Computed values

Within r2SCAN+U, 2H-silver nickelate [P63/mmc] is found to have a number of 4d electrons per silver atom in filled states of 9.6, a mean energy of the filled silver 4d states measured from the Fermi level of -3.98 eV, a number of 3d electrons per nickel atom in filled states of 8.1, a mean energy of the filled nickel 3d states measured from the Fermi level of -3.51 eV, a number of 2p electrons per oxygen atom in filled states of 5.0 and a mean energy of the filled oxygen 2p states measured from the Fermi level of -4.01 eV.
Ag3In2(PO4)3 [C2/c] was studied in DFT (r2SCAN), where its number of 4d electrons per silver atom in filled states equals 9.9, its occupied Ag 4d band center relative to the valence band maximum equals -1.54 eV, its number of 5s electrons per indium atom in filled states equals 0.5, its occupied In 5s band center relative to the valence band maximum equals -7.64 eV, its number of 5p electrons per indium atom in filled states equals 0.8 and its occupied In 5p band center relative to the valence band maximum equals -6.14 eV.
Within DFT (r2SCAN), ScPdIn2 [Cmcm] is found to have a number of 3d electrons per scandium atom in filled states of 1.7, a mean energy of the filled scandium 3d states measured from the Fermi level of -1.68 eV, a number of 4d electrons per palladium atom in filled states of 9.3, a mean energy of the filled palladium 4d states measured from the Fermi level of -3.53 eV, a number of 5s electrons per indium atom in filled states of 1.1 and a mean energy of the filled indium 5s states measured from the Fermi level of -6.13 eV.
Rb4LuSbCl12 [P4/mmm] was studied in r2SCAN+rVV10, where its number of 4p electrons per rubidium atom in filled states equals 6.0, its occupied Rb 4p band center relative to the valence band maximum equals -8.89 eV, its number of 5d electrons per lutetium atom in filled states equals 1.8, its number of 4f electrons per lutetium atom in filled states equals 14, its occupied Lu 4f band center relative to the valence band maximum equals -2.25 eV and its number of 5s electrons per antimony atom in filled states equals 1.3.
Li4InTaO6 [C2] was studied in DFT (r2SCAN), where its number of 2p electrons per oxygen atom in filled states equals 5.1 and its occupied O 2p band center relative to the valence band maximum equals -1.78 eV.
Mg5InSn6 [Immm] was studied in DFT (r2SCAN), where its number of 5p electrons per tin atom in filled states equals 3.1 and its mean energy of the filled tin 5p states measured from the Fermi level equals -3.07 eV.
SrSbTe2F [P4/nmm] was studied in r2SCAN+rVV10, where its number of 5p electrons per tellurium atom in filled states equals 4.6, its occupied Te 5p band center relative to the valence band maximum equals -2.22 eV, its number of 2p electrons per fluorine atom in filled states equals 5.8 and its occupied F 2p band center relative to the valence band maximum equals -5.89 eV.
Na2Pd3In [R-3m] was studied in DFT (r2SCAN), where its number of 4d electrons per palladium atom in filled states equals 9.5, its mean energy of the filled palladium 4d states measured from the Fermi level equals -2.42 eV, its number of 5s electrons per indium atom in filled states equals 1.3, its mean energy of the filled indium 5s states measured from the Fermi level equals -5.89 eV, its number of 5p electrons per indium atom in filled states equals 2.1 and its mean energy of the filled indium 5p states measured from the Fermi level equals -2.66 eV.